First-principles data

* amorphous SiO$_{2}$ surface with OH at an areal density of 4.1 nm⁻², C atom (in C3H9O3Si; bonded to 3 H and O; one of 3 alike) of the adsorbed product of the step O-H* + SiPh(OMe)3 → O-Si(OMe)3* + C6H6, adsorption density 0.69 nm⁻²: HSE06 ΔSCF on r2SCAN+rVV10 geometries (remark: not checked against measurements; one small patch, and a learned potential made the glass; the surface is metastable, as it has a lower form; the product may have lower forms) core-level C 1s binding-energy shift relative to C bonded to 3 H and O in gaseous SiPh(OMe)3 0.10 eV
* Langmuir–Hinshelwood step Ru(acac)3* + O* → Ru(acac)2* + CH$_{3}$C(O)$_{2}$CHC(CH$_{3}$)O* over Ru(10-11), acac: acetylacetonate: harmonic transition-state theory on r2SCAN+rVV10//rev-vdW-DF2 (remark: the same calculation in rev-vdW-DF2 missed its lab check on barriers; the saddle is only one stage's, and another may be higher; the barrier may be far too high, as the path may not begin at the reactant's lowest pose; DFT didn't follow the whole path) log10 of the site-normalized backward rate constant in s⁻¹ at unit coverages, 300 °C -2.9
* C-type O$_{3}$Y$_{2}$, vacancy-Si pair (v$_{\mathrm{Y}}$–Si$_{\mathrm{Y}}$), charge -1, spin 1/2, on the Y site with 6 O at a mean 2.28 Å and the Y site with 6 O at a mean 2.28 Å, about C1 symmetry, nucleus: Y with 6 O at 2.20 to 2.55 Å, 2.21 Å from the atom with the most spin: HSE06 (remark: this charge is never the stable one) Voronoi atomic spin population ρ -0.006 electrons, site-projected net spin of s character (PAW sphere) -0.002 electrons, l = 1 component of the spin population in the atom's PAW sphere -0.004 electrons, integrated d spin density inside the atomic PAW sphere -0.008 electrons, f-electron spin density integrated over the atomic PAW sphere 0.002 electrons
* AsNb (#109), freestanding (112) thin film (t = 1.81 nm), thickness: 16 atomic layers, surfaces: nonequivalent, top termination: Nb: PBEsol on rescaled r2SCAN geometries (remark: functionals differ widely on its moments) DOS at E$_{F}$ 0.421 states/(eV atom)
* reaction Rh(MeCp)(chd)* → Rh(chd)* + (MeCp)* on Rh(211) precovered with 7.9 NH per nm², 1.78 nm² cell, chd: 1,3-cyclohexadiene: RPBE//rev-vdW-DF2 (remark: getting through the layer probably has a higher barrier; the reactant is unbound in this method, so this means little) activation energy (E$_{a}$) relative to the adsorbed reactant state 2.24 eV
* ferroelectric orthorhombic HfO$_{2}$, H-C pair (H$_{\mathrm{i}}$–C$_{\mathrm{O}}$), charge +3, at a 3-fold site of O, C1 symmetry, local vibrational mode: the 3rd highest of 5, a bend or wag of H across its bond to C: RPBE at r2SCAN's lattice harmonic wavenumber ν̃ 1168 cm⁻¹
* cyclo[CH$_{2}$CH$_{2}$CH$_{2}$CHCH](ads) on Ir(100): rev-vdW-DF2 ΔZPVE on adsorption -0.06 eV, net atoms-in-molecules (AIM) charge of the adsorbate -0.03 e, ΔΦ (after minus before adsorption) at one adsorbate per 1.19 nm² -0.90 eV, upper end of the adsorbate's harmonic vibrational spectrum 3006 cm⁻¹
* amorphous indium gallium oxide with an atomic In:Ga ratio of 1:1, In atom (bonded to 6 O; 3.16 Å from the defect) at interstitial H (charge -1; as a hydroxyl; nearest metals Ga at 2.3 Å, Ga at 2.5 Å, In at 2.5 Å, In at 3.2 Å and In at 3.2 Å): r2SCAN (remark: not checked against measurements; a learned potential made the glass; metals trap two of the electrons, and in HSE06 such forms are almost never as stable as charge +1; includes a lasting rearrangement of the glass; without the cell's charged background, about 0.2 eV higher per unit of positive charge; with the core hole its sign may differ) initial-state In 1s core-level binding energy shift relative to the In average in the defect-free film -0.62 eV, defect-induced initial-state shift in the In 1s binding energy of the same atom -0.23 eV
* amorphous indium zinc oxide with an atomic In:Zn ratio of 1:1, Zn atom (bonded to 4 O; 3.81 Å from the defect) at an O vacancy holding one H (charge +1; as H on metal; the missing O was bonded to 3 In; nearest metals In at 1.9 Å, In at 2.3 Å, In at 2.6 Å, Zn at 3.3 Å and Zn at 3.3 Å): r2SCAN (remark: not checked against measurements; a learned potential made the glass; includes a lasting rearrangement of the glass; without the cell's charged background, about 0.2 eV higher per unit of positive charge; with the core hole its sign may differ) initial-state Zn 1s core-level binding energy shift relative to the Zn average in the defect-free film 0.13 eV, defect-induced initial-state shift in the Zn 1s binding energy of the same atom -0.22 eV
* isolated Co adatom on Cu(111) with 0.25 ML of Co substituted into the surface layer: PBEsol (remark: the added element's arrangement is assumed) energy change when the adatom swaps with a surface atom -0.453 eV
* amorphous Ta$_{2}$O$_{5}$ surface with OH at an areal density of 4.7 nm⁻², C atom (in C3H7AlO; bonded to 3 H and C; 1.6 Å above the adsorbate-free surface's top heavy atom) of the adsorbed product of the step O-H* + O-AlMe(OiPr)* → (O)2Al(OiPr)* + CH4 (earlier: AlMe2(OiPr) monomer binds at O-H and loses Me as CH4), adsorption density 0.79 nm⁻²: r2SCAN ΔSCF on r2SCAN+rVV10 geometries (remark: its lab check passed, but had no case like this; one small patch, and a learned potential made the glass; the surface is metastable, as it has a lower form; the product may have lower forms) C 1s BE (vs. E$_{vac}$ of the adsorbate-free surface, one-point calibration to experiment) 289.72 eV
* corundum (Al$_{2}$O$_{3}$), Ag at an interstitial site, net magnetization 1 μB (q = 0), 0 μB (q = -1), metastable geometry for q = 0: HISS (remark: one charge is never the lowest (negative U)) ΔQ (0/-1) 4.24 amu^½ Å, largest atom displacement on changing charge state, 0/-1 0.59 Å